DFT results

| crystal | case | method | remark | reaction energy (each species adsorbed separately) [eV] |
|---|---|---|---|---|
| the reaction Mo(NH3)(CO)3* → Mo(CO)3* + NH3* on Mo/N-terminated β-Mo2N(001) | - | RPBE//rev-vdW-DF2 | this method puts whole depositions too far uphill; the program warned about an electronic state | 0.29 |
| reaction Co(tmeda)(C2H5)Cl* → Co(tmeda)(C2H4)Cl* + H* on Al/Co-terminated CoAl(110) | tmeda: tetramethylethylenediamine | rev-vdW-DF2 | this method puts whole depositions too far uphill; the program warned about an electronic state; a pose with a barely broken bond is lower | -1.11 |
| reaction CH3C(CH2)CHC(CH3)CH2O* → dmpd* + O* on Ru(0001) | dmpd: 2,4-dimethylpentadienyl | r2SCAN+rVV10//rev-vdW-DF2 | not checked against measurements | -1.26 |
| cyclo[C(CH3)(SiI3)CHCHCHCH]* → cyclo[C(CH3)(SiI2)CHCHCHCH]* + I* on Si-terminated PtSi(011) (b < a < c) | - | r2SCAN+rVV10//rev-vdW-DF2 | not checked against measurements | -1.88 |